When the (100) surface of NaIO3 (Pnma) (12.8 Å slab) is calculated with DFT (PBEsol), the calculated E_g (direct) is 3.554 eV.

When Mg2Zn4S5Se (Cm) is calculated with hybrid DFT (HSE06), the calculated largest eigenvalue gap in the neighborhood of the Fermi level is 3.279 eV and the calculated HOMO-LUMO gap is 3.279 eV.

When the (110) surface of SrAuAs (I4_1md) (4.6 Å slab) is calculated with HSE03 (remark: doubtful: it includes the strain energy of another functional's geometry), the γ_surf is 0.6 J/m².

When the (100) surface of CaPt2AlSi (P4/nmm) (16.5 Å slab) is calculated with N12, the calculated energy gap is 0.0 eV.

We ran DFT (PBEsol) on the neutral chromium vacancy in NaLi2CrO4 (I-42m) (pure-element reservoirs, 32-atom supercell) (remark: doubtful) and found that its defect formation enthalpy ΔH_f is 11.1 eV.

When germanium substituting for boron in Ga2AlBN4 (P-42m) (1/4 substitution) is calculated with DFT (PBEsol), the substitution energy is 2.5 eV.

We ran DFT (LDA) on phosphorus substituting for nitrogen in hexagonal Co3N (1/6 substitution) (remark: doubtful: it includes the strain energy of another functional's geometry) and found that its substitution energy is 1.5 eV.

We ran DFT (r2SCAN) on Ru2PtNiAl4 (P4/mmm) and found that its unit-cell parameter a is 3.011 angstrom, its cell length c is 11.59 angstrom, its mass density is 8.907 g cm⁻³, its average nearest-neighbor distance ⟨d_NN⟩ is 2.560 angstrom and its shortest nearest-neighbor distance is 2.541 angstrom.